| Formula | Space group | Case | Functional | Remark | Result | observed |
|---|---|---|---|---|---|---|
| trigonal ZrVN2 (zirconium vanadium nitride) | P-3m1, No. 164 | at a (0001) biaxial strain of -4.5%, indices referred to the ordered structure's axes | PBEsol | - | density of states within about 0.4 eV of the Fermi level 0.530 states/eV per atom | - |
| In2PN | P-4m2 | - | PBEsol | - | highest zone-centre vibration of the computed cell 453.7 cm⁻¹; energy of mixing from InP and InN in the F-43m structure 144.7 meV/atom | - |
| rhombohedral ordered Mg0.5Zn0.5O | R-3m, No. 166 | neutral point defect V_Mg, biaxially strained by +2.4% in the (0001) plane ({111} in cubic notation), cell of 28 atoms | PBEsol | - | mean outward shift of the defect site's first shell of neighbours 0.193 Å; largest shift of a host atom 0.196 Å | - |
| InP (indium phosphide) | - | neutral point defect P_In, cell size N_atoms = 32 | mBJ | - | computed gap between filled and empty levels 0.758 eV | - |
| Si2CGe | R3m | (11-20) surface, 6.7 Å film | PBEsol | - | surface energy 0.7 J/m² | - |
| tetragonal SrCaTi2O6 (strontium calcium titanium oxide) | I-42m, No. 121 | point defect La_Sr, 1 out of 4 | PBE | - | lattice constant a 5.482 Å; lattice constant c 7.885 Å; mean distance from the doped site to its 12 nearest neighbours 2.730 Å; change in volume per atom 0.331 % | - |
| corundum-type Ti2O3 | - | (0001) slab, 7.0 Å slab | LDA | - | work function 3.4 eV | Ti2O3 (R-3c): work function 3.9 eV (single crystal, (10-12) face, UHV cleaved) |
| vacancy-ordered double perovskite Rb2SnBr6 | Fm-3m | (111) surface, 12.7 Å film | LDA | - | surface energy 0.2 J/m² | - |
| tetragonal Ge1 O8 Si1 Zr2 | I-4, No. 82 | neutral point defect V_O (next to 1 Ge), cell size N_atoms = 24 | HSE03 | - | computed widest gap near the Fermi level 3.671 eV; computed gap between filled and empty levels 3.671 eV | - |
| tetragonal InGaAl2N4 (indium gallium aluminum nitride) | I-4, No. 82 | - | PBE0@PBE | - | computed smallest direct gap 3.927 eV | - |
| orthorhombic BaS2 (barium sulfide) | Cmcm, No. 63 | (001) slab, 15.0 Å slab | PBE+D3(BJ) | - | electron affinity 2.9 eV | - |
| WMoO6 | Pm | sheet, 1 layer | rev-vdW-DF2 | doubtful | electron affinity 7.2 eV | - |